DFT results

Formula; Symmetry; Functional; Result
La4BiSb2P; P2/m; r2SCAN+rVV10; "plasma frequency 0.86 eV; rms Fermi velocity 3.60 ×10⁵ m/s; resistivity times mean free path 258 ×10⁻¹⁶ Ω m²; lowest plasma frequency 0.79 eV; highest plasma frequency 0.96 eV; resistivity times mean free path along best axis 211 ×10⁻¹⁶ Ω m²"
SrMg2Ir4Si4; I-42m; r2SCAN meta-GGA; energy of formation -0.79 eV/atom
RhNiFe2; Pmmm, orthorhombic; r2SCAN meta-GGA; net moment 2.00 μB/atom
VK2OF5; Cm, monoclinic; r2SCAN meta-GGA; "hole mass (at 8° from [10−1]) 33 m_e; hole mass (at 21° from [101]) 46 m_e"
SnAgP14; Pnma, orthorhombic; r2SCAN meta-GGA; volume 21.9 Å³/atom
Cu3MgLa2Ge4; P-4m2, tetragonal; r2SCAN meta-GGA; "absorption of a small sphere in water (400 to 700 nm) 14 μm²/μm³; absorption of a small sphere in water (700 to 1350 nm) 6.8 μm²/μm³"
RhZr2Y; Immm, orthorhombic; r2SCAN meta-GGA; "states at the Fermi level per eV per atom of its element (Y 4d) 0.40; states at the Fermi level per eV per atom of its element (Zr 4d) 0.84; states at the Fermi level per eV per atom of its element (Rh 4d) 0.35"
Cu2PbO2; C2/c, monoclinic; r2SCAN meta-GGA; "field gradient Vzz (Pb) -30.4 ×10²¹ V/m²; field gradient's asymmetry (Pb) 0.44; field gradient Vzz (O) -3.42 ×10²¹ V/m²; field gradient's asymmetry (O) 0.34; quadrupole coupling size (O) 2.12 MHz; highest NQR line (O) 0.620 MHz"